## LaVO₃ in Pnma, No. 62
r2SCAN+U+rVV10 results
ΔH_f: -3.3 eV atom⁻¹

## HoInTe₂ in R-3m, No. 166
HSE06 with spin-orbit coupling where it matters, averaged at 300 K, over all directions results
remark: without spin-orbit coupling
HSE06 mean hole effective mass m_h*: 0.15 m₀